First-principles data

formula & system & theory & remark & ΔBE(C 1s) vs. C bonded to 3 H and 1 N in HfCp(NMe2)3(g) [eV] \\
\hline
α-cristobalite SiO$_2$(101) slab with single (Q3) silanols at a coverage of 4.9 nm⁻² & C atom (in C7H12HfN; bonded to 3 H and N; C-N 1.45 Å) of the adsorbed product of the step O-Hf(C5H5)(NMe2)2* + H2 → O-HfH(C5H5)(NMe2)* + HNMe2 (earlier: HfCp(NMe2)3 binds at O-H and loses NMe2 as HNMe2), coverage 0.61 per nm² & PBEsol ΔSCF on r2SCAN+rVV10 geometries & not checked against measurements; the product may have lower forms & 0.22 \\